Simulation summary

clean α-Al$_{2}$O$_{3}$(0001) surface, C atom (bonded to 2 C and F; one of 2 alike) of intact adsorbed hexafluorobutadiene, adsorbed at a surface density of 0.73 × 10¹⁴ per cm² by r2SCAN+rVV10 -> minimum C–C bond length 1.34 Å, maximum bond distance r$_{max}$(C–C) 1.51 Å, bond length d(C-F) 1.44 Å, z coordinate relative to the highest non-hydrogen atom of the slab without adsorbate 2.1 Å
bare Ge(100) slab with p(2×2) dimer buckling, C atom (bonded to 2 C and O) of intact adsorbed acetylacetone (enol), adsorbed at a surface density of 0.78 × 10¹⁴ per cm² by r2SCAN+rVV10 -> minimum C–C bond length 1.35 Å, maximum bond distance r$_{max}$(C–C) 1.49 Å, bond length d(C-O) 1.36 Å, z coordinate relative to the highest non-hydrogen atom of the slab without adsorbate 2.1 Å